Computed values

crystal	symmetry	case	theory	remark	cell volume per atom [Å3/atom]
Sn2HfGeN4	Cm	-	PBEsol	-	15.2
Cu2ZnGeTe4	I-42m	-	r2SCAN	-	27.2
InAl2NAs2	I-4m2	+1% biaxial strain in the (001) plane	PBEsol	-	19.1
Mn2N	P63/mmc	-	PET-OMat-S (machine-learned potential)	-	8.8
SnCl3	C2/m	4 GPa	rVV10	doubtful: the cells may differ in a second way, such as a distortion that only some of them made, so their differences needn't come from the stated change	24.9
Ba4RhAsBrCl	P2/m	+1% axial strain in the [010] direction	SevenNet-0 (machine-learned potential)	-	36.9
Nb3PtN	Pmmm	-	r2SCAN	-	14.9
InGa2N3	P3m1	+1.2% biaxial strain in the (0001) plane	GFN1-xTB (tight binding)	-	14.5